Relaxed structures from a DFT study of Pd on Al's site in Al2SbAs (P-4m2)

They can include metastable forms and reference structures, such as a clean host or a free molecule. Learned potentials proposed many of the starting structures, and made any amorphous part.

A periodic cell (Al23As12PdSb12, charge -1), relaxed in r2SCAN+rVV10 with forces of up to 0.11 eV/Å left:
48
Lattice="-4.1789 -8.3578 -5.9181 4.1789 -8.3578 5.9181 -8.3578 4.1789 5.9181" pbc="T T T"
As -6.333 -6.274 -2.963
As -2.085 -10.4 -2.933
Al -2.097 -12.557 -1.648
Al -6.303 -8.293 -1.587
Al -2.059 -8.289 -1.598
Al -6.317 -4.248 -1.589
Al -2.067 -4.223 -1.583
Sb 0.009 -8.448 0.026
Sb -8.371 -8.349 0.039
Sb -4.173 -8.338 -0.021
Sb -4.186 -4.18 -0.012
Sb -8.383 -4.145 0.034
Sb 0.002 -4.088 0.043
Al -4.151 -10.451 1.538
Al -0.006 -10.621 1.604
Al -4.182 -6.261 1.584
Al -0.017 -6.272 1.563
Al -8.37 -6.243 1.605
Al -4.155 -2.091 1.588
Al 0.009 -1.92 1.62
Pd 0.015 -14.622 1.688
Al -8.333 -2.076 1.655
As -6.235 -10.455 2.901
As -2.096 -10.499 2.96
As 2.08 -10.496 2.963
As -6.266 -6.26 2.96
As -2.09 -6.274 2.952
As -10.38 -2.07 2.97
As -6.222 -2.079 2.981
As -2.08 -2.049 2.976
Al -6.267 -12.512 4.303
Al -6.243 -8.383 4.279
Al -2.079 -8.383 4.302
Al 2.054 -8.368 4.281
Al -6.261 -4.177 4.328
Al -2.065 -4.168 4.304
Al -6.271 0.016 4.343
Sb -8.349 -8.573 5.841
Sb -8.384 -12.329 5.857
Sb -4.169 -8.382 5.906
Sb -0.005 -8.35 5.92
Sb -4.16 -4.187 5.91
Sb 0.019 -4.209 5.904
Al -4.203 -6.287 7.499
Al -4.185 -2.098 7.506
Al -0.027 -6.274 7.557
As -6.297 -2.111 8.83
As -2.138 -6.268 8.884

A periodic cell (Al23As12PdSb12, charge -1, atomic moments summing to 1.2 μB), relaxed in r2SCAN+rVV10:
48
Lattice="-4.1789 -8.3578 -5.9181 4.1789 -8.3578 5.9181 -8.3578 4.1789 5.9181" pbc="T T T"
Pd -4.168 -6.261 -4.038
As -6.418 -6.272 -3.037
Al -6.299 -8.32 -1.66
Al -6.304 -4.224 -1.667
Al -2.055 -12.547 -1.562
Al -2.054 -8.321 -1.638
Al -2.058 -4.226 -1.638
Sb -4.185 -8.341 -0.066
Sb -4.185 -4.198 -0.069
Sb -8.347 -8.361 0.007
Sb -8.345 -4.173 -0.005
Sb 0.006 -4.156 0.011
Sb 0 -16.584 0.087
Sb 0.006 -12.662 0.076
Al -4.202 -10.43 1.545
Al -4.139 -2.105 1.539
Al -0.01 -10.501 1.598
Al -8.35 -6.262 1.591
Al -4.193 -6.269 1.556
Al 0.008 -6.268 1.592
Al -8.245 -2.09 1.592
Al 0.036 -2.037 1.598
As -2.122 -10.455 2.93
As -2.099 -6.266 2.93
As -10.289 -2.096 2.911
As -2.074 -2.084 2.932
As -6.267 -10.442 2.952
As 2.066 -10.45 2.985
As -10.421 -6.271 2.98
As -6.261 -6.277 2.965
As 2.085 -6.273 2.971
As -6.181 -2.094 2.96
Al -2.1 -8.363 4.284
Al -6.255 -4.182 4.32
Al -2.093 -4.169 4.291
Al -6.261 0 4.327
Al -6.303 -12.51 4.36
Al -6.295 -8.373 4.351
Al 2.118 -8.352 4.362
Sb -4.166 -8.358 5.909
Sb -0.024 -8.35 5.896
Sb -8.348 -4.206 5.926
Sb -4.167 -4.184 5.922
Sb -0.018 -4.184 5.899
Al -4.229 -6.275 7.518
Al -0.129 -6.265 7.511
Al -4.188 -2.09 7.519
As -2.173 -6.255 8.909

A periodic cell (Al23As12PdSb12, charge +1), relaxed in r2SCAN+rVV10:
48
Lattice="-4.1789 -8.3578 -5.9181 4.1789 -8.3578 5.9181 -8.3578 4.1789 5.9181" pbc="T T T"
Sb -4.159 -8.204 -5.788
Pd -4.17 -6.265 -3.99
As -6.445 -6.28 -3.102
Al -6.288 -8.36 -1.679
Al -2.074 -8.346 -1.651
Al -6.282 -4.209 -1.693
Al -2.079 -4.2 -1.644
Al -2.097 -12.592 -1.535
Sb -4.19 -8.339 -0.084
Sb -4.19 -4.216 -0.073
Sb -8.342 -8.349 -0.021
Sb -8.317 -4.202 -0.011
Sb 0.018 -12.682 0.121
Al -4.202 -10.422 1.53
Al -8.174 -2.093 1.545
Al -4.142 -2.115 1.523
Al -8.336 -6.286 1.593
Al -4.203 -6.288 1.557
Al 0 -6.269 1.606
Al -0.013 -10.464 1.679
Al 0.043 -2.072 1.677
As -10.257 -2.099 2.844
As -6.265 -10.429 2.938
As -2.141 -10.442 2.931
As -2.107 -6.27 2.915
As -2.085 -2.108 2.924
As 2.08 -10.408 3.016
As -10.393 -6.309 3.003
As -6.27 -6.299 2.98
As -6.168 -2.097 2.964
Al -2.106 -8.348 4.276
Al -6.237 -4.191 4.306
Al -2.112 -4.187 4.282
Al -6.255 0.001 4.317
Al -6.253 -12.46 4.356
Al -6.247 -8.401 4.359
Al 2.075 -8.295 4.39
Sb -4.148 -8.336 5.924
Sb -0.053 -8.345 5.912
Sb -8.346 -4.211 5.889
Sb -4.171 -4.183 5.923
Sb -0.049 -4.179 5.903
Sb -8.354 0.029 5.901
Al -4.232 -6.252 7.527
Al -0.209 -6.252 7.494
Al -4.177 -2.083 7.493
As -2.204 -6.227 8.95
As -6.263 -2.085 8.875

A periodic cell (Al23As12PdSb12, charge +1, atomic moments summing to 1.1 μB), relaxed in r2SCAN+rVV10:
48
Lattice="-4.1789 -8.3578 -5.9181 4.1789 -8.3578 5.9181 -8.3578 4.1789 5.9181" pbc="T T T"
As -6.361 -6.266 -2.975
Al -2.104 -12.572 -1.61
Al -6.285 -8.351 -1.622
Al -2.085 -8.353 -1.6
Al -6.286 -4.19 -1.619
Al -2.089 -4.181 -1.593
Sb 0.003 -16.562 0.03
Sb 0.018 -12.689 0.024
Sb -8.363 -8.349 -0.002
Sb -4.189 -8.347 -0.032
Sb -8.364 -4.182 0.012
Sb -4.194 -4.187 -0.018
Al -4.177 -10.44 1.549
Al -8.349 -6.273 1.594
Al -4.188 -6.275 1.578
Al -0.004 -6.269 1.59
Al -8.296 -2.087 1.588
Al -4.172 -2.097 1.57
Al -0.004 -10.527 1.66
Al 0.017 -2.013 1.661
Pd 0.008 -14.623 1.76
As -6.26 -10.446 2.917
As -2.093 -6.269 2.934
As -2.117 -10.458 2.953
As 2.103 -10.448 2.98
As -10.414 -6.269 2.983
As -6.271 -6.282 2.963
As -10.348 -2.088 2.97
As -6.233 -2.094 2.974
As -2.096 -2.081 2.952
Al -6.247 -12.5 4.298
Al -6.234 -8.392 4.296
Al -2.091 -8.355 4.289
Al 2.06 -8.331 4.313
Al -6.259 -4.192 4.312
Al -2.089 -4.18 4.292
Al -6.264 0.006 4.312
Sb -4.162 -8.358 5.917
Sb -0.02 -8.355 5.918
Sb -8.349 -4.241 5.918
Sb -4.167 -4.182 5.904
Sb -0.007 -4.182 5.902
Sb -8.349 0.06 5.921
Al -4.199 -6.263 7.497
Al -0.078 -6.259 7.497
Al -4.178 -2.093 7.486
As -6.268 -2.094 8.846
As -2.137 -6.254 8.896

A periodic cell (Al23As12PdSb12, charge +3), relaxed in r2SCAN+rVV10:
48
Lattice="-4.1789 -8.3578 -5.9181 4.1789 -8.3578 5.9181 -8.3578 4.1789 5.9181" pbc="T T T"
Sb -4.144 -8.218 -5.769
Pd -4.156 -6.255 -4.058
As -6.386 -6.268 -3.061
Al -6.267 -8.376 -1.683
Al -6.257 -4.173 -1.699
Al -2.085 -12.583 -1.581
Al -2.076 -8.377 -1.644
Al -2.087 -4.173 -1.641
Sb -4.182 -8.342 -0.073
Sb -4.193 -4.206 -0.054
Sb -8.331 -4.208 -0.011
Sb 0.052 -12.662 0.141
Al -4.191 -10.414 1.539
Al -8.206 -2.102 1.533
Al -4.154 -2.116 1.537
Al -8.316 -6.297 1.582
Al -4.179 -6.287 1.561
Al 0.021 -6.264 1.608
Al 0.001 -10.441 1.692
Al 0.051 -2.089 1.685
As -6.267 -10.431 2.927
As -2.134 -10.425 2.938
As -2.084 -6.262 2.911
As -10.289 -2.105 2.896
As -2.08 -2.106 2.925
As 2.11 -10.406 3.003
As -10.369 -6.308 2.983
As -6.253 -6.295 2.961
As -6.191 -2.101 2.967
Al -6.229 -12.473 4.293
Al -6.218 -8.393 4.303
Al -2.094 -8.331 4.26
Al 2.083 -8.297 4.346
Al -6.233 -4.2 4.282
Al -2.099 -4.188 4.266
Al -6.25 -0.001 4.286
Sb -0.027 -8.352 5.926
Sb -4.143 -8.338 5.94
Sb -8.324 -4.206 5.887
Sb -4.154 -4.177 5.91
Sb -0.011 -4.159 5.904
Sb -8.342 0.033 5.887
Sb -4.16 0.008 5.88
Al -4.209 -6.242 7.506
Al -0.16 -6.242 7.459
Al -4.166 -2.082 7.475
As -2.16 -6.236 8.924
As -6.237 -2.083 8.862

A periodic cell (Al23As12PdSb12, charge -3), relaxed in r2SCAN+rVV10 with forces of up to 0.13 eV/Å left:
48
Lattice="-4.1789 -8.3578 -5.9181 4.1789 -8.3578 5.9181 -8.3578 4.1789 5.9181" pbc="T T T"
Pd -4.22 -6.501 -4.063
As -2.08 -10.423 -2.945
As -6.38 -6.188 -2.949
Al -6.214 -8.244 -1.689
Al -1.98 -12.521 -1.579
Al -2.053 -8.292 -1.636
Al -6.345 -4.18 -1.588
Al -2.04 -4.238 -1.598
Sb -4.151 -12.536 -0.022
Sb 0.011 -8.461 0.034
Sb -8.295 -8.359 0.012
Sb -4.157 -8.332 -0.022
Sb -4.179 -4.166 -0.033
Sb 0.029 -4.235 0.049
Sb -8.405 -4.128 0.042
Sb -0.022 0 0.021
Sb -0.012 -12.822 0.104
Al -0.021 -10.627 1.53
Al -4.202 -10.435 1.575
Al 0.024 -6.345 1.602
Al -8.359 -6.247 1.597
Al -4.182 -6.244 1.578
Al -4.142 -2.081 1.574
Al 0.04 -2.078 1.553
Al -8.363 -2.072 1.682
As -2.108 -10.447 2.95
As -2.056 -2.055 2.943
As -6.271 -10.461 2.974
As 2.042 -10.51 2.954
As -6.253 -6.256 2.965
As -2.087 -6.253 2.96
As 2.086 -6.299 2.99
As -10.406 -2.076 2.98
As -6.209 -2.083 2.967
Al -2.104 -8.355 4.32
Al 2.138 -8.428 4.324
Al -6.261 -4.174 4.335
Al -2.067 -4.137 4.312
Al -6.341 -12.573 4.35
Al -6.378 -8.358 4.361
Al -6.24 -0.004 4.354
Sb -4.208 -8.38 5.908
Sb 0.01 -8.335 5.902
Sb -4.159 -4.175 5.934
Al -4.226 -6.296 7.519
Al -0.039 -6.258 7.543
Al -4.191 -2.078 7.543
As -2.136 -6.294 8.872

A periodic cell (Al23As12PdSb12, charge -2, atomic moments summing to 0.6 μB), relaxed in r2SCAN+rVV10:
48
Lattice="-4.1789 -8.3578 -5.9181 4.1789 -8.3578 5.9181 -8.3578 4.1789 5.9181" pbc="T T T"
As -6.331 -6.269 -2.957
As -2.092 -10.415 -2.933
Al -2.058 -12.541 -1.613
Al -6.298 -8.293 -1.6
Al -2.049 -8.306 -1.594
Al -2.06 -4.253 -1.594
Al -6.322 -4.246 -1.594
Sb -0.021 -16.589 -0.011
Sb -0.007 -12.706 -0.01
Sb 0.015 -8.426 0.047
Sb -4.175 -8.347 -0.016
Sb -8.384 -4.158 0.034
Sb -4.183 -4.185 -0.017
Sb 0.004 -4.144 0.05
Sb -8.36 -8.37 0.05
Al -0.01 -10.592 1.578
Al -4.175 -10.453 1.565
Al -8.369 -6.253 1.615
Al -4.181 -6.263 1.586
Al 0.002 -6.284 1.591
Al -4.148 -2.098 1.589
Al 0.018 -1.979 1.583
Pd 0.01 -14.649 1.728
Al -8.344 -2.096 1.669
As -6.251 -10.47 2.948
As -2.1 -10.489 2.962
As 2.065 -10.516 2.966
As -6.258 -6.268 2.968
As -2.091 -6.275 2.965
As 2.071 -6.3 2.962
As -10.388 -2.099 2.978
As -6.216 -2.097 2.981
As -2.071 -2.062 2.973
Al -6.305 -12.561 4.333
Al -6.298 -8.377 4.323
Al -2.088 -8.387 4.317
Al 2.104 -8.411 4.311
Al -6.262 -4.187 4.341
Al -2.067 -4.167 4.32
Al -6.267 -0.008 4.353
Sb -4.183 -8.398 5.914
Sb 0.005 -8.358 5.915
Sb -4.161 -4.199 5.932
Sb 0.02 -4.208 5.915
Al -4.211 -6.311 7.516
Al -4.189 -2.109 7.54
Al -0.02 -6.285 7.561
As -2.129 -6.298 8.881

A periodic cell (Al23As12PdSb12, atomic moments summing to 1.7 μB), relaxed in r2SCAN+rVV10:
48
Lattice="-4.1789 -8.3578 -5.9181 4.1789 -8.3578 5.9181 -8.3578 4.1789 5.9181" pbc="T T T"
As -6.345 -6.266 -2.968
Al -2.067 -12.547 -1.588
Al -6.283 -8.351 -1.629
Al -2.079 -8.354 -1.61
Al -6.287 -4.186 -1.63
Al -2.082 -4.19 -1.613
Sb -4.187 -8.352 -0.033
Sb -8.367 -4.175 -0.003
Sb -4.188 -4.186 -0.031
Sb 0.004 -16.64 0.061
Sb 0.015 -12.609 0.056
Al -0.004 -10.476 1.613
Al -4.192 -10.439 1.567
Al -8.353 -6.265 1.588
Al -4.186 -6.271 1.572
Al 0.008 -6.268 1.596
Al -8.319 -2.088 1.589
Al -4.168 -2.097 1.566
Al 0.018 -2.062 1.614
Pd 0.001 -14.622 1.747
As -6.273 -10.446 2.948
As -2.111 -10.447 2.946
As -2.092 -6.266 2.939
As -2.088 -2.09 2.946
As 2.091 -10.449 2.969
As -10.426 -6.272 2.97
As -6.266 -6.274 2.956
As -10.372 -2.097 2.967
As -6.237 -2.095 2.959
Al -6.285 -12.525 4.318
Al -6.274 -8.368 4.319
Al -2.091 -8.356 4.295
Al 2.104 -8.353 4.33
Al -6.263 -4.185 4.313
Al -2.088 -4.177 4.3
Al -6.269 -0.002 4.313
Sb -4.169 -8.358 5.911
Sb -0.007 -8.355 5.908
Sb -8.349 -4.198 5.92
Sb -4.17 -4.183 5.911
Sb -0.001 -4.177 5.905
Sb -8.353 0.019 5.92
Sb -4.181 0.002 5.916
Al -4.2 -6.271 7.502
Al -0.055 -6.263 7.497
Al -4.181 -2.092 7.503
As -2.124 -6.265 8.884
As -6.261 -2.091 8.876

A periodic cell (Al23As12PdSb12, charge +2, atomic moments summing to 0.5 μB), relaxed in r2SCAN+rVV10:
48
Lattice="-4.1789 -8.3578 -5.9181 4.1789 -8.3578 5.9181 -8.3578 4.1789 5.9181" pbc="T T T"
Sb -4.162 -8.216 -5.775
Pd -4.169 -6.259 -4.025
As -6.423 -6.276 -3.078
Al -6.287 -8.37 -1.676
Al -6.277 -4.191 -1.694
Al -2.097 -12.59 -1.554
Al -2.082 -8.364 -1.644
Al -2.089 -4.186 -1.64
Sb -4.195 -8.342 -0.078
Sb -4.198 -4.213 -0.063
Sb -8.348 -8.35 -0.022
Sb -8.331 -4.206 -0.009
Sb 0.031 -12.669 0.132
Al -4.205 -10.419 1.537
Al -8.194 -2.099 1.543
Al -4.157 -2.118 1.532
Al -8.332 -6.291 1.593
Al -4.198 -6.289 1.56
Al 0.002 -6.269 1.61
Al -0.013 -10.451 1.687
Al 0.039 -2.084 1.687
As -6.271 -10.432 2.938
As -2.145 -10.435 2.936
As -2.103 -6.266 2.916
As -10.278 -2.103 2.874
As -2.091 -2.109 2.928
As 2.087 -10.408 3.012
As -10.388 -6.311 2.998
As -6.266 -6.297 2.975
As -6.186 -2.1 2.971
Al -6.25 -12.469 4.332
Al -6.235 -8.397 4.334
Al -2.105 -8.341 4.268
Al -6.238 -4.196 4.3
Al -2.112 -4.189 4.279
Al -6.26 -0.001 4.309
Al 2.07 -8.297 4.37
Sb -4.148 -8.338 5.936
Sb -0.048 -8.349 5.923
Sb -8.341 -4.209 5.888
Sb -4.166 -4.18 5.924
Sb -0.035 -4.17 5.907
Sb -8.357 0.028 5.899
Al -4.226 -6.248 7.523
Al -0.192 -6.247 7.482
Al -4.177 -2.083 7.492
As -2.188 -6.233 8.943
As -6.258 -2.085 8.872

A periodic cell (Al23As12PdSb12, atomic moments summing to 0.6 μB), relaxed in r2SCAN+rVV10 with forces of up to 0.13 eV/Å left:
48
Lattice="-4.1789 -8.3578 -5.9181 4.1789 -8.3578 5.9181 -8.3578 4.1789 5.9181" pbc="T T T"
As -6.244 -6.25 -2.952
As -2.054 -6.237 -2.89
Al -2.099 -12.538 -1.701
Al -6.248 -8.313 -1.598
Al -2.054 -8.314 -1.586
Al -6.261 -4.192 -1.588
Al -2.06 -4.17 -1.576
Sb -4.133 -12.542 -0.041
Sb -8.355 -8.328 -0.013
Sb -4.151 -8.334 -0.008
Sb -4.162 -4.155 0.005
Sb -8.37 -4.142 0.002
Al -4.124 -10.448 1.538
Al -0.004 -6.256 1.54
Pd 0.06 -14.62 1.615
Al 0.019 -10.588 1.594
Al -4.164 -6.25 1.583
Al -8.355 -6.239 1.576
Al -8.378 -2.062 1.623
Al -4.166 -2.067 1.59
Al 0.012 -1.923 1.604
As -2.064 -10.471 2.949
As -6.225 -10.446 2.876
As -6.263 -6.259 2.941
As -2.067 -6.261 2.937
As -10.431 -6.205 2.948
As -6.256 -2.07 2.958
As -2.073 -2.044 2.956
Al 2.054 -8.352 4.218
Al -6.238 -12.503 4.259
Al -6.222 -8.38 4.251
Al -2.054 -8.361 4.292
Al -6.251 -4.171 4.3
Al -2.048 -4.161 4.287
Al -6.259 0.031 4.298
Sb -8.394 -12.355 5.811
Sb -8.364 -8.523 5.814
Sb -4.158 -8.367 5.885
Sb 0.03 -8.345 5.9
Sb -8.325 -4.254 5.921
Sb -4.145 -4.175 5.876
Sb -8.327 0.106 5.93
Al -4.159 -6.268 7.464
Al 0.052 -6.255 7.5
Al -4.16 -2.083 7.46
As -6.239 -6.304 8.845
As -2.073 -6.25 8.844
As -6.272 -2.089 8.786

A periodic cell (Al23As12PdSb12, charge -3), relaxed in r2SCAN+rVV10 with forces of up to 0.11 eV/Å left:
48
Lattice="-4.1789 -8.3578 -5.9181 4.1789 -8.3578 5.9181 -8.3578 4.1789 5.9181" pbc="T T T"
Pd -4.189 -6.295 -4.121
As -2.103 -10.412 -2.954
As -6.339 -6.262 -2.955
Al -2.01 -12.512 -1.6
Al -6.289 -8.291 -1.622
Al -2.049 -8.301 -1.621
Al -2.056 -4.261 -1.623
Al -6.324 -4.237 -1.613
Sb -0.017 -16.612 0.041
Sb -0.015 -12.692 0.041
Sb -4.171 -8.352 -0.022
Sb 0.011 -8.392 0.042
Sb -8.387 -4.152 0.024
Sb -4.179 -4.186 -0.037
Sb 0.005 -4.181 0.044
Sb -8.348 -8.372 0.051
Al -0.011 -10.561 1.528
Al 0.019 -2.015 1.535
Al -4.194 -10.453 1.577
Al -4.178 -6.258 1.576
Al 0.019 -6.285 1.606
Al -8.367 -6.244 1.613
Al -4.141 -2.101 1.578
Al -8.354 -2.099 1.672
As -2.099 -10.476 2.945
As -6.264 -10.473 2.977
As 2.049 -10.517 2.952
As -6.248 -6.26 2.964
As -2.089 -6.273 2.968
As 2.08 -6.3 2.992
As -10.4 -2.103 2.966
As -6.209 -2.099 2.97
As -2.063 -2.07 2.96
Al -6.348 -8.359 4.348
Al -2.093 -8.39 4.321
Al 2.157 -8.435 4.329
Al -6.261 -4.181 4.341
Al -2.064 -4.163 4.324
Al -6.346 -12.587 4.359
Al -6.262 -0.014 4.352
Sb -4.196 -8.398 5.909
Sb 0.018 -8.361 5.901
Sb -4.159 -4.193 5.941
Sb 0.032 -4.205 5.912
Al -4.218 -6.316 7.52
Al -0.017 -6.291 7.556
Al -4.192 -2.1 7.561
As -2.127 -6.309 8.872

A periodic cell (Al47As24PdSb24, charge -1), relaxed in r2SCAN+rVV10:
96
Lattice="0 8.3578 11.8363 8.3578 -12.5367 0 8.3578 12.5367 0" pbc="T T T"
Sb 8.354 -4.299 0.032
Sb 4.175 -4.17 0.015
Sb 12.536 -4.171 0.014
Sb 4.168 0.029 0.008
Sb 8.354 -0.026 0.023
Sb 12.532 0.022 0.003
Sb 4.179 4.156 -0.001
Sb 8.358 4.209 0.007
Sb 12.536 4.152 0.001
Sb 8.355 8.492 0.021
Al 8.358 -6.462 1.61
Al 4.167 -2.064 1.598
Al 8.355 -2.149 1.602
Al 12.539 -2.067 1.598
Al 8.355 2.096 1.604
Al 12.51 2.088 1.648
Al 4.17 6.253 1.587
Al 8.356 6.334 1.583
Al 12.541 6.252 1.586
Al 8.351 10.647 1.612
Pd 8.356 -10.45 1.722
Al 4.199 2.097 1.651
As 6.268 6.277 2.95
As 6.262 -6.321 2.966
As 10.45 -6.315 2.969
As 6.262 -2.098 2.965
As 10.445 -2.095 2.967
As 2.163 2.115 2.965
As 6.301 2.095 2.973
As 10.408 2.094 2.972
As 14.547 2.093 2.963
As 10.443 6.279 2.951
As 6.263 10.501 2.974
As 10.441 10.507 2.973
Al 6.267 -4.209 4.307
Al 10.443 -4.205 4.309
Al 6.263 0.003 4.333
Al 10.443 0.004 4.335
Al 2.107 0.085 4.325
Al 14.592 0.074 4.332
Al 2.123 4.125 4.342
Al 14.595 4.113 4.333
Al 6.268 4.187 4.331
Al 10.441 4.186 4.33
Al 6.275 8.379 4.301
Al 10.431 8.384 4.3
Sb 8.356 -8.365 5.905
Sb 8.354 -4.191 5.907
Sb 4.179 0.008 5.94
Sb 8.352 -0.004 5.926
Sb 12.525 -0.001 5.947
Sb 8.355 4.191 5.928
Sb 12.519 4.197 5.941
Sb 4.187 8.34 5.9
Sb 12.522 8.342 5.897
Sb 8.353 8.37 5.915
Sb 8.352 12.557 5.906
Sb 4.197 4.197 5.953
Al 8.353 -6.282 7.507
Al 8.354 -2.102 7.505
Al 4.186 2.1 7.532
Al 8.356 2.092 7.519
Al 12.528 2.101 7.527
Al 4.199 6.275 7.539
Al 8.353 6.282 7.522
Al 12.509 6.273 7.529
Al 4.189 10.431 7.499
Al 12.519 10.437 7.492
Al 8.355 10.47 7.504
Al 8.356 14.634 7.516
As 6.242 -2.103 8.836
As 10.464 -2.102 8.839
As 6.274 2.084 8.897
As 10.44 2.088 8.892
As 2.089 6.276 8.876
As 6.282 6.277 8.911
As 10.426 6.274 8.905
As 14.615 6.27 8.871
As 6.272 10.448 8.879
As 10.438 10.449 8.877
As 6.269 14.636 8.889
As 10.442 14.638 8.891
Al 6.261 -0.039 10.225
Al 10.456 -0.032 10.221
Al 2.086 4.197 10.25
Al 14.624 4.195 10.249
Al 2.086 8.378 10.229
Al 14.609 8.371 10.219
Al 6.266 12.543 10.246
Al 10.449 12.542 10.245
Al 6.27 4.17 10.26
Al 10.439 4.171 10.259
Al 6.265 8.369 10.265
Al 10.438 8.366 10.258
Sb 8.344 -3.941 11.78
Sb 8.364 -0.243 11.79

A periodic cell (Al47As24PdSb24, charge +1), relaxed in r2SCAN+rVV10:
96
Lattice="0 8.3578 11.8363 8.3578 -12.5367 0 8.3578 12.5367 0" pbc="T T T"
Sb 8.346 -4.279 0.022
Sb 4.16 -4.177 0.021
Sb 12.529 -4.179 0.02
Sb 4.202 -0.002 0.01
Sb 8.35 -0.028 0.015
Sb 12.486 -0.001 0.012
Sb 4.214 4.184 0.013
Sb 8.349 4.207 0.016
Sb 12.487 4.181 0.018
Sb 8.345 8.45 0.024
Sb 8.343 -12.33 0.12
Sb 8.349 -8.562 0.117
Al 4.182 -2.087 1.608
Al 8.349 -2.14 1.612
Al 12.513 -2.089 1.608
Al 4.334 2.091 1.589
Al 8.349 2.092 1.604
Al 12.365 2.089 1.593
Al 4.183 6.268 1.61
Al 8.345 6.313 1.618
Al 12.511 6.269 1.61
Al 8.348 -6.36 1.683
Al 8.345 10.535 1.679
Pd 8.351 -10.442 1.954
As 2.252 2.099 2.871
As 14.448 2.09 2.873
As 6.235 -6.276 2.984
As 10.459 -6.274 2.986
As 6.264 -2.099 2.977
As 10.431 -2.1 2.979
As 6.328 2.093 3.014
As 10.368 2.091 3.015
As 6.262 6.273 2.982
As 10.428 6.274 2.981
As 6.236 10.448 2.984
As 10.455 10.45 2.981
Al 6.253 -4.18 4.346
Al 2.094 0.025 4.289
Al 6.269 -0.013 4.346
Al 10.42 -0.014 4.347
Al 14.602 0.022 4.295
Al 2.101 4.162 4.311
Al 14.598 4.157 4.308
Al 10.435 8.355 4.348
Al 10.437 -4.18 4.351
Al 6.268 4.191 4.362
Al 10.421 4.191 4.36
Al 6.256 8.354 4.351
Sb 8.35 -8.356 5.893
Sb 8.343 -4.177 5.932
Sb 4.166 0.015 5.924
Sb 12.526 0.013 5.924
Sb 4.168 8.354 5.946
Sb 8.347 8.364 5.935
Sb 12.523 8.357 5.942
Sb 8.351 12.562 5.876
Sb 8.344 -0.021 5.951
Sb 4.173 4.17 5.958
Sb 8.346 4.173 5.97
Sb 12.522 4.17 5.952
Al 8.345 -6.266 7.52
Al 8.346 -2.1 7.54
Al 8.347 2.065 7.549
Al 8.342 6.273 7.534
Al 12.539 6.277 7.55
Al 4.192 10.454 7.524
Al 8.348 10.475 7.495
Al 12.502 10.456 7.521
Al 8.349 14.637 7.496
Al 4.179 2.077 7.557
Al 12.517 2.077 7.554
Al 4.15 6.275 7.556
As 6.243 -2.089 8.882
As 10.448 -2.086 8.881
As 6.277 2.048 8.937
As 10.419 2.051 8.934
As 6.258 6.247 8.899
As 10.431 6.248 8.893
As 2.049 6.3 8.927
As 14.638 6.3 8.923
As 6.277 10.457 8.886
As 10.419 10.458 8.885
As 6.273 14.648 8.88
As 10.422 14.645 8.882
Al 6.274 8.351 10.236
Al 10.419 8.35 10.232
Al 6.279 12.558 10.233
Al 10.419 12.556 10.237
Al 6.238 -0.062 10.307
Al 10.459 -0.058 10.305
Al 2.075 4.194 10.26
Al 6.249 4.155 10.269
Al 10.441 4.158 10.265
Al 14.613 4.196 10.259
Al 2.091 8.416 10.298
Al 14.595 8.412 10.298

A periodic cell (Al47As24PdSb24, charge -2, atomic moments summing to 0.6 μB), relaxed in r2SCAN+rVV10:
96
Lattice="0 8.3578 11.8363 8.3578 -12.5367 0 8.3578 12.5367 0" pbc="T T T"
Sb 8.356 -12.367 0.016
Sb 8.353 -8.54 0.014
Sb 4.174 -4.177 0.009
Sb 8.354 -4.236 0.028
Sb 12.536 -4.178 0.008
Sb 4.157 0.018 0.002
Sb 8.356 -0.011 0.019
Sb 12.551 0.016 0
Sb 8.355 4.182 0.004
Sb 8.357 8.415 0.017
Al 8.355 -6.404 1.566
Al 4.167 -2.072 1.598
Al 8.357 -2.117 1.605
Al 12.545 -2.073 1.597
Al 8.357 2.088 1.612
Al 12.522 2.084 1.649
Al 4.165 6.247 1.588
Al 12.545 6.247 1.587
Al 8.356 6.292 1.587
Al 8.357 10.575 1.568
Al 4.191 2.085 1.65
Pd 8.36 -10.45 1.762
As 6.27 -6.306 2.959
As 10.439 -6.306 2.96
As 6.263 -2.097 2.969
As 10.45 -2.097 2.97
As 2.165 2.089 2.968
As 6.299 2.086 2.974
As 10.413 2.085 2.974
As 14.55 2.088 2.963
As 6.264 6.27 2.954
As 10.446 6.27 2.956
As 6.273 10.479 2.965
As 10.438 10.479 2.965
Al 6.27 -4.21 4.312
Al 10.44 -4.21 4.313
Al 6.265 -0.002 4.342
Al 10.448 -0.003 4.343
Al 2.115 0.064 4.313
Al 14.598 0.065 4.312
Al 2.111 4.114 4.31
Al 14.599 4.112 4.308
Al 6.264 4.178 4.33
Al 10.447 4.176 4.33
Al 6.268 8.375 4.306
Al 10.441 8.376 4.307
Sb 8.355 -8.373 5.892
Sb 8.355 -4.193 5.922
Sb 4.18 -0.019 5.947
Sb 8.357 -0.012 5.938
Sb 12.534 -0.02 5.948
Sb 4.183 4.19 5.933
Sb 8.356 4.183 5.924
Sb 12.53 4.195 5.931
Sb 4.18 8.344 5.91
Sb 12.531 8.343 5.91
Sb 8.354 8.364 5.917
Sb 8.356 12.546 5.896
Al 8.355 -6.299 7.508
Al 8.356 -2.107 7.533
Al 4.184 2.094 7.516
Al 8.357 2.092 7.527
Al 12.528 2.096 7.513
Al 4.197 6.262 7.528
Al 8.355 6.275 7.522
Al 12.514 6.263 7.528
Al 4.162 10.428 7.526
Al 12.55 10.429 7.525
Al 8.355 10.467 7.506
Al 8.355 14.625 7.506
As 6.262 -2.11 8.886
As 10.448 -2.108 8.887
As 6.264 2.092 8.887
As 10.449 2.092 8.887
As 2.096 6.257 8.87
As 6.278 6.279 8.903
As 10.431 6.278 8.902
As 14.614 6.255 8.87
As 6.267 10.443 8.881
As 10.443 10.443 8.88
As 6.266 14.623 8.881
As 10.444 14.624 8.881
Al 2.083 4.179 10.242
Al 14.628 4.178 10.243
Al 10.455 12.536 10.249
Al 6.306 -0.011 10.251
Al 10.401 -0.009 10.255
Al 6.272 4.175 10.253
Al 10.437 4.175 10.253
Al 2.039 8.34 10.257
Al 14.67 8.338 10.257
Al 6.259 8.365 10.268
Al 10.449 8.365 10.264
Al 6.255 12.536 10.25
Sb 4.163 12.508 11.835
Sb 12.548 12.507 11.834
